Calculations on BaRuF₅ [P2₁/c, #14] with DFT-r2SCAN yield a shear modulus of 23 GPa and a Young's modulus of 60 GPa. Calculations on Cs₃Au₃Bi₂ [C2/c, #15] with DFT-r2SCAN yield a volume of 41.8 Å³ per atom. Calculations on Ca₃MoO₅ [P2₁, #4] with DFT-r2SCAN yield a density of 3.93 g/cm³, an energy above competing phases of 122 meV/atom and a cohesive energy of 5.68 eV/atom. With r2SCAN+U, we obtain for NaGaCr₂O₄ [P2₁/m, #11] a largest atomic moment of 2.45 μB, a magnetisation of 0.00 T and a lead of parallel spins over the best other order of -17 meV per magnetic atom.